DD-r2SCAN run on w-AlN, H interstitial defect paired with an Al vacancy defect, most stable geometry for each charge state (remark: not checked against measurements) finished: lowest principal value of the elastic dipole (positive if it expands the crystal) (charge -2, Fermi level at the valence band top) = -7.3 eV, middle principal value of the elastic dipole (positive if it expands the crystal) (charge -2, Fermi level at the valence band top) = 13.6 eV, highest principal value of the elastic dipole (positive if it expands the crystal) (charge -2, Fermi level at the valence band top) = 15.0 eV
r2SCAN run on sinoite (Si2N2O), Si-site Sb, most stable geometry for each charge state (remark: not checked against measurements) finished: lowest principal value of the elastic dipole (positive if it expands the crystal) (charge +1, Fermi level at the valence band top) = 3.8 eV, middle principal value of the elastic dipole (positive if it expands the crystal) (charge +1, Fermi level at the valence band top) = 5.3 eV, highest principal value of the elastic dipole (positive if it expands the crystal) (charge +1, Fermi level at the valence band top) = 7.2 eV
r2SCAN run on 4H-SiC, Si-site P paired with C-site O, most stable geometry for each charge state (remark: the pair may not be bound; not checked against measurements) finished: lowest principal value of the elastic dipole (positive if it expands the crystal) (charge +3, Fermi level at the valence band top) = -14.3 eV, middle principal value of the elastic dipole (positive if it expands the crystal) (charge +3, Fermi level at the valence band top) = 0.0 eV, highest principal value of the elastic dipole (positive if it expands the crystal) (charge +3, Fermi level at the valence band top) = 11.0 eV
HSE06 run on ZnGaInO4 (P2/m), O-site N paired with O-site N, ordered cation distribution, stable (not metastable) configuration for each charge state (remark: the supercell may bias an open shell's anisotropy; not checked against measurements) finished: lowest principal value of the elastic dipole (positive if it expands the crystal) (charge +1, Fermi level at the valence band top) = -5.7 eV, middle principal value of the elastic dipole (positive if it expands the crystal) (charge +1, Fermi level at the valence band top) = -1.0 eV, highest principal value of the elastic dipole (positive if it expands the crystal) (charge +1, Fermi level at the valence band top) = 16.9 eV
DD-r2SCAN run on monoclinic ZrO2 (P21/c), Zr-site Ti, most stable geometry for each charge state (remark: the supercell may bias an open shell's anisotropy; not checked against measurements) finished: lowest principal value of the elastic dipole (positive if it expands the crystal) (charge -1, Fermi level at the valence band top) = -5.9 eV, middle principal value of the elastic dipole (positive if it expands the crystal) (charge -1, Fermi level at the valence band top) = -3.7 eV, highest principal value of the elastic dipole (positive if it expands the crystal) (charge -1, Fermi level at the valence band top) = 0.8 eV
r2SCAN run on C54-TiSi2, Ti-site Nb (remark: not checked against measurements) finished: lowest principal value of the elastic dipole (positive if it expands the crystal) = 1.4 eV, middle principal value of the elastic dipole (positive if it expands the crystal) = 1.4 eV, highest principal value of the elastic dipole (positive if it expands the crystal) = 2.1 eV
HSE06 run on CuAu-I ordered InGaAs2 (P-4m2), interstitial H, an ordered alloy, in its lowest form at each charge (remark: not checked against measurements) finished: lowest principal value of the elastic dipole (positive if it expands the crystal) (charge +1, Fermi level at the valence band top) = 3.2 eV, middle principal value of the elastic dipole (positive if it expands the crystal) (charge +1, Fermi level at the valence band top) = 5.1 eV, highest principal value of the elastic dipole (positive if it expands the crystal) (charge +1, Fermi level at the valence band top) = 9.6 eV
RPBE run on Nb (Im-3m), Nb vacancy paired with an Ag substitutional, most stable configuration on the diffusion path (remark: a rival form or path lies close; the same calculation in PBEsol missed its lab check) finished: lowest principal value of the elastic dipole (positive if it expands the crystal) = -8.7 eV, middle principal value of the elastic dipole (positive if it expands the crystal) = -8.7 eV, highest principal value of the elastic dipole (positive if it expands the crystal) = -6.5 eV
PBEsol run on B1 ZrN, C interstitial defect, most stable configuration on the diffusion path (remark: not checked against measurements) finished: lowest principal value of the elastic dipole (positive if it expands the crystal) = 10.0 eV, middle principal value of the elastic dipole (positive if it expands the crystal) = 22.0 eV, highest principal value of the elastic dipole (positive if it expands the crystal) = 22.0 eV
HSE06 run on cubic In2O3, H interstitial defect paired with O-site C, most stable geometry for each charge state (remark: not checked against measurements) finished: lowest principal value of the elastic dipole (positive if it expands the crystal) (charge -1, Fermi level at the valence band top) = 7.3 eV, middle principal value of the elastic dipole (positive if it expands the crystal) (charge -1, Fermi level at the valence band top) = 8.4 eV, highest principal value of the elastic dipole (positive if it expands the crystal) (charge -1, Fermi level at the valence band top) = 9.2 eV
r2SCAN run on wurtzite BeO (P63mc), B on Be's site, in its lowest form at each charge (remark: not checked against measurements) finished: lowest principal value of the elastic dipole (positive if it expands the crystal) (charge -3, Fermi level at the valence band top) = 12.5 eV, middle principal value of the elastic dipole (positive if it expands the crystal) (charge -3, Fermi level at the valence band top) = 27.0 eV, highest principal value of the elastic dipole (positive if it expands the crystal) (charge -3, Fermi level at the valence band top) = 46.1 eV
r2SCAN run on diamond-cubic Ge (Fd-3m), P substitutional paired with an As substitutional, most stable geometry for each charge state (remark: the pair may not be bound) finished: lowest principal value of the elastic dipole (positive if it expands the crystal) (charge +2, Fermi level at the valence band top) = 0.7 eV, middle principal value of the elastic dipole (positive if it expands the crystal) (charge +2, Fermi level at the valence band top) = 0.7 eV, highest principal value of the elastic dipole (positive if it expands the crystal) (charge +2, Fermi level at the valence band top) = 1.0 eV
PBEsol run on ferroelectric orthorhombic HfO2, Ru interstitial defect, most stable configuration on the diffusion path (remark: a rival form or path lies close; not checked against measurements) finished: lowest principal value of the elastic dipole (positive if it expands the crystal) (charge +2, Fermi level at the valence band top) = 19.0 eV, middle principal value of the elastic dipole (positive if it expands the crystal) (charge +2, Fermi level at the valence band top) = 22.3 eV, highest principal value of the elastic dipole (positive if it expands the crystal) (charge +2, Fermi level at the valence band top) = 36.6 eV
r2SCAN run on HfSiO4 (I41/amd), Hf-site Mn, most stable geometry for each charge state (remark: the supercell may bias an open shell's anisotropy; not checked against measurements) finished: lowest principal value of the elastic dipole (positive if it expands the crystal) (charge 0) = -12.2 eV, middle principal value of the elastic dipole (positive if it expands the crystal) (charge 0) = -10.8 eV, highest principal value of the elastic dipole (positive if it expands the crystal) (charge 0) = 0.4 eV
HSE06 run on corundum (Al2O3), O-site N, most stable geometry for each charge state (remark: the supercell may bias an open shell's anisotropy; not checked against measurements) finished: lowest principal value of the elastic dipole (positive if it expands the crystal) (charge 0) = -0.1 eV, middle principal value of the elastic dipole (positive if it expands the crystal) (charge 0) = 5.1 eV, highest principal value of the elastic dipole (positive if it expands the crystal) (charge 0) = 6.4 eV
HSE06 run on β-Ga2O3 (C2/m), Li on Ga's site next to a vacancy of O, in its lowest form at each charge (remark: the supercell may bias an open shell's anisotropy; not checked against measurements) finished: lowest principal value of the elastic dipole (positive if it expands the crystal) (charge +2, Fermi level at the valence band top) = 0.6 eV, middle principal value of the elastic dipole (positive if it expands the crystal) (charge +2, Fermi level at the valence band top) = 7.7 eV, highest principal value of the elastic dipole (positive if it expands the crystal) (charge +2, Fermi level at the valence band top) = 9.3 eV
DD-r2SCAN run on B4 ZnO, O vacancy defect, most stable geometry for each charge state (remark: not checked against measurements) finished: lowest principal value of the elastic dipole (positive if it expands the crystal) (charge 0) = -8.5 eV, middle principal value of the elastic dipole (positive if it expands the crystal) (charge 0) = -8.5 eV, highest principal value of the elastic dipole (positive if it expands the crystal) (charge 0) = -8.0 eV
HSE06 run on hexagonal La2O3 (P-3m1), O vacancy defect paired with La-site Si, most stable geometry for each charge state (remark: not checked against measurements) finished: lowest principal value of the elastic dipole (positive if it expands the crystal) (charge +3, Fermi level at the valence band top) = -11.1 eV, middle principal value of the elastic dipole (positive if it expands the crystal) (charge +3, Fermi level at the valence band top) = -5.6 eV, highest principal value of the elastic dipole (positive if it expands the crystal) (charge +3, Fermi level at the valence band top) = 8.7 eV
RPBE run on osbornite (TiN), B interstitial defect, most stable configuration on the diffusion path (remark: a rival form or path lies close; not checked against measurements) finished: lowest principal value of the elastic dipole (positive if it expands the crystal) = 10.9 eV, middle principal value of the elastic dipole (positive if it expands the crystal) = 10.9 eV, highest principal value of the elastic dipole (positive if it expands the crystal) = 25.3 eV
DD-r2SCAN run on beta-Si3N4 (P63/m), P on Si's site next to interstitial O, in its lowest form at each charge (remark: not checked against measurements) finished: lowest principal value of the elastic dipole (positive if it expands the crystal) (charge -1, Fermi level at the valence band top) = -6.1 eV, middle principal value of the elastic dipole (positive if it expands the crystal) (charge -1, Fermi level at the valence band top) = 5.9 eV, highest principal value of the elastic dipole (positive if it expands the crystal) (charge -1, Fermi level at the valence band top) = 9.5 eV
HSE06 run on wurtzite GaN, Ga-site Mo, most stable geometry for each charge state (remark: not checked against measurements) finished: lowest principal value of the elastic dipole (positive if it expands the crystal) (charge +2, Fermi level at the valence band top) = 1.8 eV, middle principal value of the elastic dipole (positive if it expands the crystal) (charge +2, Fermi level at the valence band top) = 8.6 eV, highest principal value of the elastic dipole (positive if it expands the crystal) (charge +2, Fermi level at the valence band top) = 10.0 eV
PBEsol run on diamond (C), H interstitial defect, most stable configuration on the diffusion path (remark: the same calculation in r2SCAN missed its lab check) finished: lowest principal value of the elastic dipole (positive if it expands the crystal) (charge -1, Fermi level at the valence band top) = 2.4 eV, middle principal value of the elastic dipole (positive if it expands the crystal) (charge -1, Fermi level at the valence band top) = 2.4 eV, highest principal value of the elastic dipole (positive if it expands the crystal) (charge -1, Fermi level at the valence band top) = 40.2 eV
HSE06 run on diamond cubic Si, W interstitial defect, most stable geometry for each charge state finished: lowest principal value of the elastic dipole (positive if it expands the crystal) (charge +1, Fermi level at the valence band top) = 2.7 eV, middle principal value of the elastic dipole (positive if it expands the crystal) (charge +1, Fermi level at the valence band top) = 2.7 eV, highest principal value of the elastic dipole (positive if it expands the crystal) (charge +1, Fermi level at the valence band top) = 3.3 eV
DD-r2SCAN run on zinc-blende SiGe (F-43m), H interstitial defect paired with Si-site Ga, ordered alloy, ground-state structure in each charge state (remark: not checked against measurements) finished: lowest principal value of the elastic dipole (positive if it expands the crystal) (charge 0) = 5.7 eV, middle principal value of the elastic dipole (positive if it expands the crystal) (charge 0) = 5.8 eV, highest principal value of the elastic dipole (positive if it expands the crystal) (charge 0) = 8.7 eV